PBE+D3(BJ) run on W2Se3Te in P21/m finished: harmonic average of the effective mass of holes over crystal directions = 0.971 m_0
PBEsol run on ordered TiSi0.5Ge0.5(010) surface in No. 12, 3.6 Å film finished: mean nearest-neighbour distance = 2.565 Å, distance between the top and bottom atomic planes of the slab = 2.486 Å, minimum distance between any two atoms = 2.521 Å